Simulation summary

With r2SCAN+rVV10, we obtain for In2CrTe6 [P-1] a largest local moment of 3.13 Bohr magnetons and a lowest energy among non-FM spin configurations, referenced to FM of -2 meV per magnetic atom. With DFT-r2SCAN, we obtain for tetragonal LiErO2 (remark: 4f moments left out) a net magnetic moment μ of 0.00 Bohr magnetons per atom. Calculations on ScMnInBi3 [P-3m1] with r2SCAN+rVV10 yield a largest local moment of 4.18 Bohr magnetons, a J_s of 0.00 T, a spin polarization ratio at the Fermi energy (absolute value) of 0.00 % and a lowest energy among non-FM spin configurations, referenced to FM of -210 meV per magnetic atom. With DFT-r2SCAN, we obtain for GdGaO2 [P2/m] an atomic volume of 16.8 Å3/atom. Calculations on TiSnSe3 [Pnma] with rev-vdW-DF2 yield a formation energy per atom of -0.85 eV/atom. Calculations on MgZnBeO3 [Cc] with DFT-r2SCAN yield an atomic volume of 9.7 Å3/atom. With DFT-r2SCAN, we obtain for Ta4V12Cr3MnB16 [I4/m] (remark: the magnetic order is undecided) a net magnetic moment μ of 0.02 Bohr magnetons per atom. Calculations on MnRhTe [F-43m] with DFT-r2SCAN yield a bulk modulus B_0 of 115 GPa. Calculations on ZrCo2Ag [P3] with DFT-r2SCAN yield an atomic volume of 14.9 Å3/atom. Calculations on YCuTeS [P3m1] with the RPA on formation and cohesion (on r2SCAN's orbitals) yield a RPA formation energy of -1.36 eV/atom and an E_coh (RPA) of 4.48 eV/atom. Calculations on A15 Nb3Te (211) with DFT-r2SCAN yield a surface energy per unit area of 1.76 J m⁻². Calculations on NaAgF4 [Pnna] with DFT-r2SCAN yield a formation energy per atom of -1.79 eV/atom. Calculations on Ge3Se4 [Fd-3m] with r2SCAN+rVV10 yield a mass density of 5.19 g cm⁻³. Calculations on CrTi3Se6S2 [C2/m] (element: Mg) with r2SCAN+rVV10 yield an average binding energy per Mg atom in the voids of 2.75 eV, an average magnesium insertion voltage of 1.38 V, a volume expansion upon Mg insertion of 8.1 %, a number of Mg atoms inserted per formula unit of 1 and a decomposition energy after filling with magnesium (negative if stable) of 25 meV atom⁻¹. With r2SCAN+U, we obtain for GdLuY2RuBr5 [P1] a bulk modulus B_0 of 22 GPa. Calculations on ScW2Re2C4 (01-11) [P-3m1] with DFT-r2SCAN yield a surface energy per unit area of 2.82 J m⁻².